DFT results

When the MgRhIn₂(0 0 1) surface [Cmcm] (12.6 Å thick layer) is calculated with HSE06, the WF is 3.9 eV.

We ran HSE06 on the ScNi₂Sb(101̄0) surface [P6₃/mmc] (7.2 Å thick layer) and found that its WF is 3.6 eV.

We ran r²SCAN on the (10-10) surface of W3Mo3Al2 [R32] (10.1 Å film) and found that its WF is 4.4 eV.

When the (101) surface of Y8InSe4 [I4/m] (11.3 Å film) is calculated with HSE06, the WF is 3.0 eV.

We ran HSEsol on the SrIn₅(101̄0) surface [P6/mmm] (9.0 Å thick layer) and found that its WF is 3.9 eV.

We ran rMS-RPBEl on a (110) thin film of ScPtSn (≈9-Å-thick layer) and found that its WF is 3.7 eV.

When the (100) surface of UCuAs2 [P4/nmm] (5.9 Å film) is calculated with PBEsol, the WF is 3.9 eV.

When the (11-20) surface of Rb4PtAs2 [R-3m] (8.7 Å film) is calculated with MS-B86bl, the WF is 2.1 eV.